Simulation summary

Formula  Symmetry  System  Theory  Result
Hf3Cu4Si4  C2/m  neutral Cu-on-Hf antisite (6-fold site), 33-atom cell  DFT (PBEsol)  density of states within about 0.4 eV of the Fermi level 0.338 states/eV per atom
Au<sub>2</sub>PSr  #119  -  DFT (PBEsol)  density of states within about 0.4 eV of the Fermi level 0.411 states/eV per atom
C<sub>5</sub>NSi<sub>5</sub>W  #1  two widely spaced dopants  r²SCAN+rVV10  density of states within about 0.4 eV of the Fermi level 0.423 states/eV per atom
InPd<sub>2</sub>Tm  #225  -  DFT (PBEsol)  density of states within about 0.4 eV of the Fermi level 2.078 states/eV per atom; spin polarisation near the Fermi level -75.49 %; largest spin moment on one atom 1.454 μB